Formula, Space group, System, Theory, Remark, Result
c-BAs, -, "Ti(B), M_tot = 0 μ_B at q = +1, M_tot = 1 μ_B at q = 0, metastable state at q = +1", HISS, "such barriers missed their lab check, and real ones can be far lower", classical capture barrier from the configuration-coordinate curves (hole capture at charge 0) 0.28 eV; Marcus capture barrier (hole capture at charge 0) 0.27 eV
"H-transfer step from adsorbed CH₂CNH to the Pt(111) surface, CH₂CNH* → CHCNH* + H*", -, -, r²SCAN+rVV10//rev-vdW-DF2, the same calculation in rev-vdW-DF2 missed its lab check, activation barrier from the adsorbed reactant 0.86 eV; energy of the transition state relative to the gas-phase reactant -1.58 eV
polar orthorhombic (Pca21) Hf0.5Zr0.5O2 with Ga on 12.5% of the cation sites and compensating vacancies on 3.12% of the O sites, -, "(001) film at -2% biaxial strain, one quasi-random Hf14Zr14Ga4O62 cell, uniform polarization reversal with the polar and spacer layers swapping roles", r²SCAN+rVV10, -, volume per cation site (at the transition state) 32.19 Å³; computed band gap (at the transition state) 3.8 eV
perovskite-phase BaTiO₃ with Ca occupying 4 of the Ba sites and Zr occupying 4 of the Ti sites in 8 formula units, -, "one quasirandom arrangement, vanishing stress tensor, sp. gr. P1, pseudocubic directions labeled so that a ≤ b ≤ c", PBEsol on r²SCAN+rVV10 geometries, not checked against measurements, mean Born effective charge of Ti along a 6.14 e; mean Born effective charge of Ti along b 5.89 e; mean Born effective charge of Ti along c 5.16 e; mean Born effective charge of Zr along a 6.14 e; mean Born effective charge of Zr along b 6.13 e; mean Born effective charge of Zr along c 5.82 e
amorphous In-Ga-Zn-O (In:Ga:Zn = 2:1:3), -, "Ga atom (bonded to 4 O; 2.44 Å from the defect) at interstitial H (charge +1; as a hydroxyl; nearest metals Zn at 2.4 Å, Ga at 2.4 Å, In at 2.4 Å, Zn at 2.6 Å and In at 2.7 Å)", r2SCAN, "such values missed their lab check; a learned potential made the glass; includes a lasting rearrangement of the glass; the sign means little, as η is near 1", quadrupole coupling C_Q of ⁷¹Ga -16.6 MHz; field-gradient asymmetry η 0.95
α-cristobalite SiO₂(101) with a single-silanol density of 4.9 nm⁻², -, "gain peak (mostly the O-H stretch of hydrogen-bonded OH bonded to Si) in the infrared difference spectrum (after less before, reacting groups only, field normal to the surface, 20 cm-1 line width) of the step Mg-O-H* + Hf(NMe2)4 → Mg-O-Hf(NMe2)3* + HNMe2 (earlier: MgCp2 binds at O-H and loses Cp as CpH, then H2O replaces the grafted group's Cp with OH, releasing CpH), cell area 1.6 nm²", r²SCAN+rVV10, "not checked against measurements; other bonds also changed, which the equation doesn't show; the product may have lower forms", "infrared intensity gained (per cell, as that of one line of the same height) 990 km/mol"
bixbyite In2O3, Ia-3, "C on O's site, charge +4, C relaxed off the site, like an interstitial beside a vacancy", PBEsol (partly with r²SCAN force constants) + T-matrix, "not checked against measurements; the defect's scattering is probably a little low; a charged defect's resonance can depend on the cell's size; the change in the bonds probably reaches beyond the atoms calculated; rough, as an atom is too loosely held to be harmonic", "lowest resonant phonon-scattering frequency (sharp or broad, from the scattering phase shifts) 2.1 THz"
monoclinic HfO₂, No. 14, "Cd(Hf), charge -1, spin 1/2, about C1 symmetry, nucleus: O with 2 Hf at 2.08 to 2.13 Å, 1 O at 2.39 Å and 1 Cd at 2.46 Å, with the most spin", HSE06, this charge is never the stable one, isotropic ¹⁷O hyperfine coupling a -44.0 MHz; axial ¹⁷O hyperfine coupling b (A∥ = a + 2b) -110 MHz; quadrupole coupling eQVzz/h of ¹⁷O -13.0 MHz; field-gradient asymmetry η 0.31; net spin on the atom (in its Voronoi cell) 0.711 electrons; net s spin on the atom (in its PAW sphere) 0.011 electrons
α-AlF3(01-12) at its fivefold site, -, "reaction Al(OH)* + 2 F* → Al vacancy + AlF2(OH)(g) at a top Al atom (originally bonded to 5 F), 1.92 nm² cell", rev-vdW-DF2//r²SCAN+rVV10, not checked against measurements, desorption energy of the etch product 5.16 eV
reaction Ru(C2H5)Cp(CO)2* → RuCp(CO)2* + C2H5* on Ru(10-15) precovered with 8.9 O per nm², -, surface cell area 1.69 nm², rev-vdW-DF2, "this method missed its lab check on clean surfaces' barriers; the layer has a lower arrangement that the search missed; the program warned about an electronic state; the layer rearranges into a higher form than its reference, and a lower one may exist; the search may have missed a lower arrangement of the layer", energy of the transition state relative to the gas-phase reactant -0.80 eV
cubic Sc₂O₃, No. 206, "Ta(Sc), Wyckoff 24d, CN = 6 (O), d_avg = 2.12 Å", r2SCAN, the spin is unsure, "local moment on the Ta atom (charge -1, in its PAW sphere) 0.50 μB; local moment on the Ta atom (charge -3, in its PAW sphere) 0.47 μB"
ferromagnetic Ni(100) slab with one Rh-for-Ni substitution 5.2 Å below the surface, -, -, rev-vdW-DF2, -, height of Rh above the clean surface's top atoms -5.17 Å; displacement of Rh from the lattice site 0.03 Å; distance from Rh to the nearest Ni 2.49 Å; Bader charge of Rh -0.24 e; change in the slab's magnetic moment 0.3 μB; largest displacement of a host atom 0.07 Å